Compound & Space group & System & Functional & Remark & Result \\
\hline
NH adlayer on the Al-terminated Ni$_{2}$Al$_{3}$(10$\bar{1}$1) surface & - & 1.21 nm² surface supercell & optB88-vdW//rev-vdW-DF2 & not checked against measurements; the surface itself rearranges & adsorbate formation energy averaged over the layer, 6.6 nm⁻², with chemical potentials set by NH$_{3}$(g) and H$_{2}$(g) -1.28 eV; adsorbate formation energy averaged over the layer, 8.3 nm⁻², with chemical potentials set by NH$_{3}$(g) and H$_{2}$(g) -1.19 eV; adsorbate formation energy averaged over the layer, 10.8 nm⁻², with chemical potentials set by NH$_{3}$(g) and H$_{2}$(g) -1.14 eV; adsorbate formation energy averaged over the layer, 12.4 nm⁻², with chemical potentials set by NH$_{3}$(g) and H$_{2}$(g) -1.06 eV; adsorbate formation energy averaged over the layer, 13.2 nm⁻², with chemical potentials set by NH$_{3}$(g) and H$_{2}$(g) -0.89 eV \\
Ta interstitial in a-SiO$_{2}$ & - & q = +1, E$_{F}$ = E$_{g}$/2 above the VBM, average of the lowest-energy sites of all cells & PBEsol on r2SCAN geometries & not checked against measurements; a learned potential made the glass & formation energy in the Ta-rich limit (bulk Ta reference) 3.49 eV; solution energy relative to a free Ta atom -5.44 eV \\
α-cristobalite SiO2(101) with 4.9 single silanols per nm² & - & band of the Mo-N stretch of N bonded to two C and Mo (3 modes per cell) at the reacting site after the step O-H* + Mo(NMe2)4 → O-Mo(NMe2)3* + HNMe2, 1.6 nm² cell & GGA-PBEsol & not checked against measurements; the product may have lower forms; less sure, as it couples to atoms that were held & I$_{IR}$ per cell (E ⊥ surface) 14 km/mol \\
amorphous oxide with a metal composition of In:Ga:Zn = 1:1:4 & - & Zn atom (bonded to 4 O at 1.88 to 1.99 Å), quenched, defect-free, sample ID 6 & HSE06 on r2SCAN geometries & such values missed their lab check; a learned potential made the glass & nuclear quadrupole coupling constant C_Q of ⁶⁷Zn -17.5 MHz \\
ZnSe (F-43m) with In on 1.56% of the Zn sites (3.4×10²⁰ cm⁻³) & - & periodic array of neutral dopants, at the undoped r2SCAN lattice, no spin-orbit coupling & r²SCAN & the same calculation in HSE06 missed its lab check & calculated bandgap shift of the undoped host with the same number of added electrons and a uniform compensating background -0.008 eV; absorption-edge blueshift for the pristine host with as many added electrons and a uniform compensating background 0.947 eV; optical effective mass of the undoped host with the same number of electrons added in a jellium background 0.300 m0; unscreened plasma frequency of the undoped host with the same number of electrons in a jellium background 1.26 eV \\
orthorhombic-phase Hf$_{0.5}$Zr$_{0.5}$O$_{2}$ with TiN(111) top and bottom electrodes and 5.6 O atoms added per nm² & - & added O atom (bonded to 1 Hf at 2.04 Å and 3 Ti at 2.13 to 2.15 Å; 1.2 Å outside the electrode's outer plane that the polarization points towards) at interstitial O (1.2 Å outside the electrode's outer plane that the polarization points towards) in a stack & r2SCAN ΔSCF & atoms' shifts narrowly missed their lab check; one small model of the interface; the oxide has a head-to-head domain wall; includes a wider rearrangement of the stack; atoms move off their sites; the shift's zero is unsure by a few tenths of an eV & O 1s core-level shift vs. the average line 3–5.5 Å from the metal in pristine orthorhombic Hf$_{0.5}$Zr$_{0.5}$O$_{2}$ -0.38 eV \\
the first transition state in the aqueous cleavage of the Si-O bond of SiF3-OH by H2PO4⁻ & - & 3 further explicit waters, etchant at 1 mol/L, associative path; at this point: Si-O forms & ωB97M-V/SMD//B3LYP-D4 & - & Wiberg bond order between the central Si and the leaving O 0.87; intrinsic atomic orbital partial charge on the central silicon atom 2.08 e; net atomic charge of the leaving O from IAO population analysis -0.94 e; Si-O Wiberg bond order (forming bond) 0.13 \\
Cu & Fm-3m & randomly placed Sb atoms on Cu sites, 2.9 per 100 lattice sites, atoms at rest, averaged over directions & LDA + Kubo-Greenwood on PBEsol geometries & - & ρ$_{0}$ 11.0 μΩ cm; ρ$_{res}$/c (c = defect concentration) 3.8 μΩ cm per % of sites \\
Sb$_{2}$Te$_{3}$ & - & tellurium recoil atom, tetradymite structure, PKA bonded to 6 Sb, 140-atom supercell at 0 K, r2SCAN+rVV10 lattice, recoil about 3° off a bond axis, pointing toward that neighbour, 3° from the nearest bond direction, 132° from the c axis, impact parameter 0.2 Å with the Sb atom 3.2 Å ahead & r2SCAN molecular dynamics & not checked against measurements; from the kinematics of one head-on collision with a free atom & minimum incident H ion energy to transfer the threshold displacement energy (any surviving defect) 279 eV; minimum incident He ion energy to transfer the threshold displacement energy (any surviving defect) 73.7 eV; minimum incident B ion energy to transfer the threshold displacement energy (any surviving defect) 30.2 eV; minimum incident F ion energy to transfer the threshold displacement energy (any surviving defect) 19.3 eV; minimum incident Ar ion energy to transfer the threshold displacement energy (any surviving defect) 12.0 eV; minimum incident As ion energy to transfer the threshold displacement energy (any surviving defect) 9.32 eV \\
amorphous GaZnO_x (Ga/Zn = 1/2) & - & O atom (of a hydroxyl; neighbours Zn at 1.96 Å (which has 4 O), Zn at 2.02 Å (4 O), Zn at 2.27 Å (4 O); H at 0.990 Å; 0.99 Å from the defect) at interstitial H (charge +1; as a hydroxyl; nearest metals Zn at 2.3 Å, Zn at 2.5 Å, Ga at 2.6 Å, Zn at 2.8 Å and Ga at 2.9 Å), broadening width 1 eV, energies corrected to reproduce the experimental peak in ZnO & r2SCAN with a full core hole & not checked against measurements; a learned potential made the glass; includes a lasting rearrangement of the glass & σ$_{abs}$ at the only O K-edge peak 1.55 Mb \\
the aqueous equilibrium [Cd(C4H5O6)(H2O)6]⁺ ⇌ [Cd(C4H4O6)(H2O)5] + H2O + H⁺ & - & ligand, in any protonation state: L-tartrate & ωB97M-V/SMD//B3LYP-D4 with no outer waters and a literature proton hydration energy & this method missed its lab check; the method's mean absolute error on like measurements is 4.1 log units & acidity constant pK_a at 25 °C -1.2; ΔG°_rxn(25 °C) -6.6 kJ/mol \\
amorphous InZnO_x (In/Zn = 1/5) & - & O atom (bonded to 1 In and 3 Zn; 3.01 Å from the defect) at an O vacancy (charge 0; the missing O was bonded to 2 In and 2 Zn; nearest metals In at 1.5 Å, Zn at 2.0 Å, In at 2.5 Å, Zn at 2.5 Å and Zn at 3.3 Å) & r²SCAN & not checked against measurements; a learned potential made the glass; includes a lasting rearrangement of the glass; with the core hole its sign may differ & O 1s binding energy shift in the initial-state approximation, relative to the O mean in the pristine film 0.58 eV; change in the atom's initial-state O 1s binding energy on introducing the defect 0.29 eV \\
protonolysis reaction SiCl(CH$_{3}$)$_{3}$(g) + PH$_{3}$(g) → CH$_{3}$SiCl(CH$_{3}$)PH$_{2}$(g) + CH$_{4}$(g) & - & - & r2SCAN-D4//ωB97X-D3(BJ) & - & heat of reaction ΔH at 298 K -19.1 kJ/mol \\
the first transition state in the aqueous cleavage of the Si-O bond of Si(OH)3-OB(OH)2 (a cluster model of borosilicate glass) by water (helped by NH3) & - & 3 further explicit waters, etchant at 1 mol/L, associative path; at this point: Si-O forms and H transfer & ωB97M-V/SMD//B3LYP-D4 & - & Wiberg bond order between the central Si and the leaving O 0.60; intrinsic atomic orbital partial charge on the central silicon atom 1.91 e; net atomic charge of the leaving O from IAO population analysis -0.89 e; Si-O Wiberg bond order (forming bond) 0.23 \\
MoSi$_{2}$ & I4/mmm, No. 139 & stoichiometric compound & r2SCAN + transition-state theory with r2SCAN vibrations & this method missed its lab check on diffusion in compounds; may not be converged with the cell's size; a lower path may exist & E$_{a}$ of Si net-transport diffusivity (not tracer) at 300 °C, ⊥ c 2.96 eV; log10 D of Si (D in cm²/s, net transport, not tracer) at 100 °C, perpendicular to the c axis -40.9; log10 D of Si (D in cm²/s, net transport, not tracer) at 300 °C, perpendicular to the c axis -27.0; log10 D of Si (D in cm²/s, net transport, not tracer) at 400 °C, perpendicular to the c axis -23.1; frequency factor D$_{0}$ for net silicon transport perpendicular to the c axis (not tracer diffusion) 0.1 cm²/s; activation volume for net-transport (non-tracer) diffusion of Si in the basal plane 0.90 atomic volumes \\
m-phase HfO$_{2}$ (P21/c) containing strontium at 6.25% and tantalum at 12.5% of all cations & - & fully relaxed, single Hf$_{26}$Ta$_{4}$Sr$_{2}$O$_{64}$ SQS & r²SCAN & not checked against measurements & one third of the trace of the optical dielectric tensor 4.61 \\